Formula & Space group & Theory & Remark & Formation energy [eV/atom] \\
\hline
ordered Al$_{0.5}$In$_{0.5}$P$_{0.5}$As$_{0.5}$ & Pm, no. 6 & DFT-r2SCAN & doubtful: it includes the strain energy of another functional's geometry & -0.51 \\
ScSbGa$_{2}$YN$_{5}$ & Imm2, no. 44 & DFT-PBEsol & - & -0.59 \\